First-principles data

- Ba2Pd (I4/mmm, No. 139), fixed Sr2Pd cell: GGA-PBEsol (remark: without LO-TO splitting) maximum zone-center phonon frequency (no LO-TO splitting) 116 cm-1
- FeRuSi2 (P4/mmm, No. 123): GGA-PBEsol bulk modulus K 263 GPa
- Sc3Tl2InS6 (C2/m, No. 12): r2SCAN meta-GGA (remark: without LO-TO splitting) maximum zone-center phonon frequency (no LO-TO splitting) 312 cm-1
- MgIr4Zn2Ga (P4/mmm): optPBE-vdW density of states within about 0.2 eV of the Fermi energy 0.574 states/eV per atom
- NaAlHfPbO6 (R3, No. 146): MACE-MPA-0+D3(BJ) (machine-learned potential) maximum phonon frequency at Γ (simulation cell) 716.2 cm-1, alloy formation enthalpy from the R3 parent compounds NaAlPb2O6 and NaAlHf2O6 5.677 meV per atom
- ordered InP0.5As0.5 (P3m1, No. 156): GGA-PBEsol lowest Γ-point phonon frequency excluding acoustic modes (imaginary reported as negative) 43.74 cm-1, lattice thermal conductivity at 300 K, averaged over x, y and z 30.18 W m⁻¹ K⁻¹, κ_ph(300 K) perpendicular to the c axis 29.83 W m⁻¹ K⁻¹, c-axis κ_lat at 300 K 30.86 W m⁻¹ K⁻¹, average κ_L at 300 K (isotopically pure) 30.27 W m⁻¹ K⁻¹
- PbGeS2 (R-3m, No. 166): GGA-PBEsol volume per atom 22 Å³ per atom
- Ga2Al2N3Sb (P3m1), at 5 GPa: r2SCAN meta-GGA (remark: without LO-TO splitting) maximum zone-center phonon frequency (no LO-TO splitting) 769 cm-1
- ordered In0.75Ga0.25P0.75Sb0.25 (R3m, No. 160), -1.5% strain applied along the [1-100] axis: PBE0 volume per atom 26 Å³ per atom
- SrCa4S5 (C2/m): HSE06 hybrid DFT theoretical minimum direct band gap 4.011 eV
- CaYRh2 (Cmmm, No. 65): WC density of states within about 0.4 eV of the Fermi energy 0.422 states/eV per atom
- Hf3SnS8 (P2, No. 3): DFT-LDA (remark: doubtful: the gap is so narrow that the bands may be crossed or inverted) theoretical band-gap energy 0.1 eV
- HfZr5Ga3O3 (Cm): GGA-PBEsol density of states within about 0.4 eV of the Fermi energy 0.596 states/eV per atom, isotropic shear modulus μ (Hill approximation) 51.33 GPa, Young's modulus (Voigt–Reuss–Hill average) 138.4 GPa, maximum phonon frequency at Γ (simulation cell) 460.3 cm-1, alloy formation enthalpy from the R3m parent compounds Hf2GaO and Zr2GaO -2.206 meV per atom, VRH Poisson's ratio 0.348
- La3Au3SbAs2H3 (R3): PET-MAD-S 1.6 (machine-learned potential) transverse sound velocity v_t of the polycrystalline aggregate 1.843 km/s, Debye temperature (elastic) 228.2 K
- BeO (P63/m), at 3 GPa: r2SCAN meta-GGA lowest Γ-point phonon frequency excluding acoustic modes (imaginary reported as negative) 243.1 cm-1, lattice thermal conductivity at 300 K, averaged over x, y and z 82.40 W m⁻¹ K⁻¹, κ_ph(300 K) perpendicular to the c axis 54.24 W m⁻¹ K⁻¹, c-axis κ_lat at 300 K 138.7 W m⁻¹ K⁻¹, average κ_L at 300 K (isotopically pure) 82.62 W m⁻¹ K⁻¹; vs experiment: BeO (P63mc) at ambient pressure: thermal conductivity 270 W/(m K) (substrate ceramic); BeO (alpha, P63mc) at ambient pressure: thermal conductivity 2.72 W/(cm K) (300 K); BeO (bromellite, P63mc) at ambient pressure: thermal conductivity 370 W/(m K) (in the basal plane)
- GeSH2 (Cm, No. 8): DD-RSH-CAM theoretical minimum direct band gap 3.972 eV